compound  system  method  remark  ΔEB(In 1s, initial state) with respect to the pristine-film In average [eV]  In 1s BE shift (initial state only, same atom, defective minus pristine) [eV]
amorphous InGaZnO4  In atom (bonded to 5 O; 2.84 Å from the defect) at interstitial H (charge +1; as a hydroxyl; nearest metals Zn at 2.5 Å, Zn at 2.5 Å, In at 2.6 Å, In at 2.8 Å and In at 3.1 Å)  r2SCAN  not checked against measurements; a learned potential made the glass; includes a lasting rearrangement of the glass; without the cell's charged background, about 0.2 eV higher per unit of positive charge; with the core hole its sign may differ  0.27  0.38
amorphous In-Ga-Zn oxide (In:Ga:Zn = 4:2:3)  In atom (bonded to 6 O; 2.77 Å from the defect) at interstitial H (charge +1; as a hydroxyl; nearest metals Zn at 2.3 Å, Zn at 2.6 Å, Zn at 2.7 Å, In at 2.8 Å and In at 2.8 Å)  r2SCAN  not checked against measurements; a learned potential made the glass; without the cell's charged background, about 0.2 eV higher per unit of positive charge; with the core hole its sign may differ  0.23  0.12
non-crystalline In–Ga–Zn oxide with [In]:[Ga]:[Zn] = 3:1:1  In atom (bonded to 5 O; 2.76 Å from the defect) at interstitial H (charge +1; as a hydroxyl; nearest metals In at 2.5 Å, Zn at 2.6 Å, In at 2.8 Å, In at 2.8 Å and Zn at 2.8 Å)  r2SCAN  not checked against measurements; a learned potential made the glass; includes a lasting rearrangement of the glass; without the cell's charged background, about 0.2 eV higher per unit of positive charge; with the core hole its sign may differ  -0.12  -0.09
amorphous In-Ga-Zn oxide (In:Ga:Zn = 3:2:1)  In atom (bonded to 6 O; 2.71 Å from the defect) at interstitial H (charge -1; as a hydroxyl; nearest metals Zn at 2.3 Å, Ga at 2.5 Å, In at 2.7 Å, In at 2.7 Å and In at 2.7 Å)  r2SCAN  not checked against measurements; a learned potential made the glass; it may ionize in a larger cell; metals trap two of the electrons, and in HSE06 such forms are almost never as stable as charge +1; includes a lasting rearrangement of the glass; without the cell's charged background, about 0.2 eV higher per unit of positive charge; with the core hole its sign may differ  0.32  0.13
amorphous In-Ga-Zn oxide (In:Ga:Zn = 2:1:1)  In atom (bonded to 5 O; 3.67 Å from the defect) at an O vacancy holding two H (charge +2; as one H on metal and a hydroxyl; the missing O was bonded to 2 In and 2 Zn; nearest metals Zn at 1.9 Å, In at 2.2 Å, In at 2.2 Å, Zn at 2.6 Å and Zn at 3.5 Å)  r2SCAN  not checked against measurements; a learned potential made the glass; without the cell's charged background, about 0.2 eV higher per unit of positive charge; with the core hole its sign may differ  0.44  0.00
non-crystalline In–Ga–Zn oxide with [In]:[Ga]:[Zn] = 1:3:2  In atom (bonded to 5 O; 3.87 Å from the defect) at an O vacancy holding one H (charge +1; as H on metal; the missing O was bonded to 2 In, 1 Ga and 1 Zn; nearest metals Ga at 1.7 Å, In at 2.1 Å, In at 2.6 Å, Zn at 2.6 Å and Ga at 3.7 Å)  r2SCAN  not checked against measurements; a learned potential made the glass; without the cell's charged background, about 0.2 eV higher per unit of positive charge; with the core hole its sign may differ  -0.02  0.03
amorphous In-Ga-O with In:Ga = 2:1  In atom (bonded to 5 O; 3.72 Å from the defect) at interstitial H (charge +1; as a hydroxyl; nearest metals Ga at 2.5 Å, Ga at 2.6 Å, In at 2.7 Å, In at 2.8 Å and In at 2.9 Å)  r2SCAN  not checked against measurements; a learned potential made the glass; without the cell's charged background, about 0.2 eV higher per unit of positive charge; with the core hole its sign may differ  0.26  0.01
amorphous In-Ga-Zn oxide (In:Ga:Zn = 1:1:2)  In atom (bonded to 6 O; 3.83 Å from the defect) at an O vacancy holding one H (charge -1; as H on metal; the missing O was bonded to 1 Ga and 2 Zn; nearest metals Zn at 1.6 Å, Zn at 1.9 Å, Ga at 2.0 Å, Zn at 2.9 Å and Ga at 3.3 Å)  r2SCAN  not checked against measurements; a learned potential made the glass; it may ionize in a larger cell; metals trap two of the electrons, and in HSE06 such forms are almost never as stable as charge +1; without the cell's charged background, about 0.2 eV higher per unit of positive charge; with the core hole its sign may differ  0.24  -0.09
non-crystalline In–Ga–Zn oxide with [In]:[Ga]:[Zn] = 4:1:1  In atom (bonded to 5 O; 3.57 Å from the defect) at interstitial H (charge -1; as H on metal; nearest metals In at 1.8 Å, In at 2.0 Å, In at 2.4 Å, In at 3.2 Å and In at 3.6 Å)  r2SCAN  not checked against measurements; a learned potential made the glass; the structure isn't a minimum in HSE06; usually not the lowest form at this charge; includes a lasting rearrangement of the glass; without the cell's charged background, about 0.2 eV higher per unit of positive charge; with the core hole its sign may differ  -0.18  -0.04
amorphous In-Zn-O with In:Zn = 1:5  In atom (bonded to 5 O; 2.91 Å from the defect) at interstitial H (charge -1; as a hydroxyl; nearest metals Zn at 2.4 Å, Zn at 2.5 Å, In at 2.6 Å, Zn at 2.7 Å and In at 2.9 Å)  r2SCAN  not checked against measurements; a learned potential made the glass; it may ionize in a larger cell; metals trap two of the electrons, and in HSE06 such forms are almost never as stable as charge +1; without the cell's charged background, about 0.2 eV higher per unit of positive charge; with the core hole its sign may differ  -0.12  0.01
non-crystalline In–Ga–Zn oxide with [In]:[Ga]:[Zn] = 5:1:6  In atom (with a share of the trapped electrons; neighbours O at 2.07, 2.11 and 2.14 Å; H at 2.40 Å; nearest metal In at 2.79 Å; 2.09 Å from the defect) at an O vacancy holding one H (charge -1; as H on metal; the missing O was bonded to 2 In and 2 Zn; nearest metals Zn at 2.0 Å, Zn at 2.1 Å, In at 2.1 Å, In at 2.3 Å and In at 3.7 Å)  r2SCAN  not checked against measurements; a learned potential made the glass; metals trap two of the electrons, and in HSE06 such forms are almost never as stable as charge +1; includes a lasting rearrangement of the glass; without the cell's charged background, about 0.2 eV higher per unit of positive charge; with the core hole its sign may differ  0.29  0.71
non-crystalline In–Ga–Zn oxide with [In]:[Ga]:[Zn] = 3:1:2  In atom (bonded to 6 O; 3.69 Å from the defect) at interstitial H (charge -1; as H on metal; nearest metals Zn at 1.8 Å, In at 1.9 Å, In at 2.8 Å, Zn at 3.1 Å and Ga at 3.3 Å)  r2SCAN  not checked against measurements; a learned potential made the glass; usually not the lowest form at this charge; without the cell's charged background, about 0.2 eV higher per unit of positive charge; with the core hole its sign may differ  -0.10  -0.18
amorphous In-Zn-O with In:Zn = 1:3  In atom (bonded to 6 O; 4.00 Å from the defect) at an O vacancy (charge 0; the missing O was bonded to 2 In and 2 Zn; nearest metals Zn at 1.6 Å, Zn at 1.8 Å, In at 1.9 Å, In at 2.8 Å and Zn at 2.9 Å)  r2SCAN  not checked against measurements; a learned potential made the glass; with the core hole its sign may differ  -0.17  0.04
amorphous In-Zn-O with In:Zn = 2:1  In atom (bonded to 7 O; to 6 O without the defect; 3.93 Å from the defect) at an O vacancy holding two H (charge 0; as two H on metals; the missing O was bonded to 4 In; nearest metals In at 2.1 Å, In at 2.2 Å, In at 2.7 Å, In at 3.0 Å and In at 3.5 Å)  r2SCAN  not checked against measurements; a learned potential made the glass; the structure isn't a minimum in HSE06; with the core hole its sign may differ  -0.35  -0.32
amorphous In-Ga-O with In:Ga = 3:1  In atom (bonded to 5 O; 3.71 Å from the defect) at an O vacancy holding one H (charge +1; as H on metal; the missing O was bonded to 3 In; nearest metals In at 2.0 Å, In at 2.1 Å, In at 2.2 Å, In at 3.7 Å and In at 3.7 Å)  r2SCAN  not checked against measurements; a learned potential made the glass; without the cell's charged background, about 0.2 eV higher per unit of positive charge; with the core hole its sign may differ  0.10  0.06
amorphous In-Ga-Zn oxide (In:Ga:Zn = 2:1:2)  In atom (bonded to 5 O; to 6 O without the defect; 2.37 Å from the defect) at an O vacancy (charge +2; the missing O was bonded to 2 In, 1 Ga and 1 Zn; nearest metals Zn at 1.9 Å, Ga at 2.0 Å, In at 2.4 Å, In at 2.6 Å and Ga at 3.3 Å)  r2SCAN  not checked against measurements; a learned potential made the glass; without the cell's charged background, about 0.2 eV higher per unit of positive charge; with the core hole its sign may differ  0.32  0.34
amorphous In-Ga-O with In:Ga = 1:1  In atom (bonded to 5 O; 3.92 Å from the defect) at an O vacancy holding one H (charge +1; as H on metal; the missing O was bonded to 1 In and 3 Ga; nearest metals Ga at 1.8 Å, In at 2.0 Å, Ga at 2.5 Å, Ga at 2.7 Å and Ga at 3.0 Å)  r2SCAN  not checked against measurements; a learned potential made the glass; without the cell's charged background, about 0.2 eV higher per unit of positive charge; with the core hole its sign may differ  -0.17  0.03
amorphous In-Ga oxide (In:Ga = 1:2)  In atom (bonded to 6 O; 3.80 Å from the defect) at an O vacancy (charge 0; the missing O was bonded to 1 In and 2 Ga; nearest metals Ga at 1.4 Å, Ga at 2.0 Å, In at 2.1 Å, Ga at 3.4 Å and Ga at 3.4 Å)  r2SCAN  not checked against measurements; a learned potential made the glass; with the core hole its sign may differ  -0.22  -0.03
non-crystalline In–Ga–Zn oxide with [In]:[Ga]:[Zn] = 10:1:1  In atom (bonded to 6 O; 3.12 Å from the defect) at interstitial H (charge -1; as a hydroxyl; nearest metals In at 2.6 Å, Ga at 2.6 Å, Ga at 2.8 Å, In at 2.8 Å and In at 3.1 Å)  r2SCAN  not checked against measurements; a learned potential made the glass; it may ionize in a larger cell; metals trap two of the electrons, and in HSE06 such forms are almost never as stable as charge +1; includes a lasting rearrangement of the glass; without the cell's charged background, about 0.2 eV higher per unit of positive charge; with the core hole its sign may differ  -0.13  0.05
amorphous In2O3  In atom (bonded to 6 O; 3.78 Å from the defect) at an O vacancy holding two H (charge 0; as two H on metals; the missing O was bonded to 4 In; nearest metals In at 2.1 Å, In at 2.4 Å, In at 2.7 Å, In at 2.8 Å and In at 3.5 Å)  r2SCAN  not checked against measurements; a learned potential made the glass; includes a lasting rearrangement of the glass; with the core hole its sign may differ  -0.12  0.03
non-crystalline In–Ga–Zn oxide with [In]:[Ga]:[Zn] = 1:1:4  In atom (bonded to 5 O; 3.14 Å from the defect) at an O vacancy holding one H (charge +1; as H on metal; the missing O was bonded to 1 In, 1 Ga and 1 Zn; nearest metals In at 1.8 Å, Zn at 2.5 Å, Ga at 2.6 Å, In at 3.2 Å and Zn at 3.4 Å)  r2SCAN  not checked against measurements; a learned potential made the glass; without the cell's charged background, about 0.2 eV higher per unit of positive charge; with the core hole its sign may differ  0.48  0.12
amorphous In-Ga-Zn oxide (In:Ga:Zn = 2:2:1)  In atom (bonded to 5 O; 3.04 Å from the defect) at interstitial H (charge +1; as a hydroxyl; nearest metals Ga at 2.5 Å, Zn at 2.6 Å, In at 2.8 Å, In at 2.8 Å and In at 3.0 Å)  r2SCAN  not checked against measurements; a learned potential made the glass; without the cell's charged background, about 0.2 eV higher per unit of positive charge; with the core hole its sign may differ  -0.17  0.06